gaseous WF4(OH) (name: tetrafluoro(hydroxo)tungsten) was studied in binary-encounter-Bethe (BEB) theory on Hartree-Fock orbitals with an ωB97M-V threshold (remark: not checked against measurements; Hartree-Fock's electronic state may differ from DFT's), where its total electron-impact ionization cross section at 70 eV equals 7.95 Å², its total electron-impact ionization cross section at 100 eV equals 8.68 Å², its total electron-impact ionization cross section at 200 eV equals 8.12 Å², its total electron-impact ionization cross section at 500 eV equals 5.44 Å² and its total electron-impact ionization cross section at 1000 eV equals 3.48 Å².
A Si atom (bonded to N and 3 C) of intact adsorbed SiMe3(NMe2) on (101) facet of SiO2 in the α-cristobalite phase capped with 4.9 F per nm² (coverage 0.61 per nm²) was studied in r2SCAN ΔSCF on r2SCAN+rVV10 geometries (remark: not checked against measurements), where its core-level Si 2p3/2 binding-energy shift (relative to Si bonded to N and 3 C in gaseous SiMe3(NMe2)) equals 1.31 eV, its initial-state part of the Si 2p3/2 shift (relative to Si bonded to N and 3 C in gaseous SiMe3(NMe2)) equals 1.95 eV and its final-state (screening) part of the Si 2p3/2 shift (relative to Si bonded to N and 3 C in gaseous SiMe3(NMe2)) equals -0.64 eV.
Ca-doped m-HfO2 (P21/c), 3.12 cat% Ca, with 1.56% compensating O vacancies (clamped to the polar phase's (001) plane at +2% biaxial strain, in its own lowest orientation, one quasi-random Hf31CaO63 cell) was studied in r2SCAN+rVV10, where its effective coordination number of Ca equals 5.9, its mean bond length of Ca equals 2.262 Å, its effective coordination number of Hf equals 6.6, its mean bond length of Hf equals 2.121 Å, its effective coordination number of O equals 3.4 and its mean bond length of O equals 2.126 Å.
Within scalar-relativistic r2SCAN, an isolated system of one neutral ruthenium atom and one neutral cadmium atom (lowest electronic state found, classical scattering by the repulsive part of the potential, by centre-of-mass energy) (remark: not checked against measurements) is found to have a momentum-transfer cross section (at 100 eV) of 5.11 Å², a momentum-transfer cross section (at 300 eV) of 3.24 Å², a momentum-transfer cross section (at 1000 eV) of 1.84 Å² and a momentum-transfer cross section (at 3000 eV) of 1.02 Å².
GaAs (F-43m) (under a constant hydrostatic pressure of 8 GPa, in tension along [111], other stresses relaxed, stress and strain counted from the hydrostatic state) was studied in HSE06 on r2SCAN geometries (remark: not checked against measurements), where its ideal tensile strength (estimated at r2SCAN's peak strain) equals 22.7 GPa.
Within r2SCAN meta-GGA, layered hexagonal phase of Al0.83Sc0.17N with a gallium cation fraction of 8.33%, constrained to stay flat (stress-free, one quasi-random Al36Sc8Ga4N48 cell) is found to have a lattice constant a of 3.366 Å and a lattice constant c of 4.254 Å.
Within r2SCAN-D4//ωB97X-D3(BJ), the gas-phase dissociative ionization e⁻ + GeBrI → GeI⁺ + Br + 2 e⁻ (remark: not checked against measurements) is found to have a thermochemical threshold energy at 0 K of 10.73 eV.
Within harmonic transition-state theory on rev-vdW-DF2, CoCl2* + BH2* → CoCl* + BH2Cl* on Co(0001) (remark: this method missed its lab check on barriers; the saddle is only one stage's, and another may be higher; DFT didn't follow the whole path) is found to have a log10 of the forward rate constant in s⁻¹ (200 °C, per site at unit coverages) of 6.5, a log10 of the forward rate constant in s⁻¹ (300 °C, per site at unit coverages) of 7.4, a log10 of the forward rate constant in s⁻¹ (400 °C, per site at unit coverages) of 8.1 and a log10 of the backward rate constant in s⁻¹ (300 °C, per site at unit coverages) of 10.8.